Calculated properties

Calculations on a thin (100)-oriented layer of vanadium(IV) oxide (VO2) (approx. thickness 11 Å, Se instead of the outermost O) with LDA yield a density of states N(E) averaged over approximately EF ± 0.2 eV of 0.611 states/eV per atom and a degree of spin polarisation around EF of 31.76 %.

With PBEsol, we obtain for the (11-20) surface of TaSiC2 (space group P6_3mc, #186) (8.0-Å-thick slab) an E_surf of 2.06 J/m².

With r2SCAN+D3(BJ), we obtain for ThSe3 (space group P21/m) a me* of 0.44 m₀.

With PBEsol, we obtain for the (11-20) surface of L11 PtCo (space group R-3m) (6.8 Å film) a density of states N(E) averaged over approximately EF ± 0.2 eV of 1.355 states/eV per atom, a degree of spin polarisation around EF of -60.40 % and a maximum site-projected spin moment of 2.021 μ_B.

With PBE, we obtain for the Ga_Al[0] defect (4-fold site) in Ga2Al2N3As (space group P3m1, #156) (32-site supercell) a mean outward NN displacement Δr around the defect of 0.058 Å and a largest atomic shift in the host crystal of 0.139 Å.

Calculations on Fe2CoPt3Ni2 (space group R3m, #160) with PBE yield a ΔHf of -0.03 eV/atom.

Calculations on the (001) surface of ordered Sn0.5Ge0.5O2 (space group P-42_1m, #113) (12.2-Å-thick slab) with PBEsol yield an E_surf of 2.35 J/m².

Calculations on the Ba_Eu defect in EuCd2As2 (space group P-3m1, #164) (1 out of 6) with LDA+U yield a density of states N(E) averaged over approximately EF ± 0.4 eV of 0.032 states/eV per atom, a degree of spin polarisation around EF of 45.91 %, a net spin magnetization integrated over the cell of 34.96 μ_B and a maximum site-projected spin moment of 6.752 μ_B.

Calculations on vanadium incorporated on the Ta sublattice in a sheet of tantalum(IV) selenide (TaSe2) (1 out of 12) with MACE-MPA-0 (machine-learned potential) yield a substitution energy of 0.10 eV.

Calculations on the (110) surface of Sc2ZnPb (space group P4/mmm, #123) (4.9-Å-thick slab) with LDA (remark: doubtful: it includes the strain energy of another functional's geometry) yield an E_surf of 1.14 J/m².

Calculations on the Bi_Nb defect (site 2 of 2) in ordered Ta0.25Nb0.75N (space group Imm2, #44) (dopant: Bi, 6.67%) with r2SCAN yield a density of states N(E) averaged over approximately EF ± 0.4 eV of 0.180 states/eV per atom.

With PBEsol, we obtain for ThPt2Si2 (space group P4/nmm) a cell volume per atom of 17.6 Å3/atom.